Simulation summary

AlIn2P2As in P3m1; BEEF-vdW; threshold energy for strong absorption (10 per micrometer): 1.979 eV; reflectivity R(λ = 589 nm): 37.34 %; n at 589 nm: 4.017; imaginary refractive index (589 nm): 0.687; n at 193 nm: 1.085; imaginary refractive index (193 nm): 2.436
Sn2ZnNiU2 in P-6m2, +2% biaxial strain in the (0001) plane; SevenNet-l3i5 (machine-learned potential); volume: 20.6 Å³ per atom
SO3 in Ama2; LDA (remark: doubtful); harmonic average of the effective mass of holes over crystal directions: 5.234 m₀
Co6FeHf2 in C2/m; GGA-PBEsol; formation energy from the elements: -0.27 eV/atom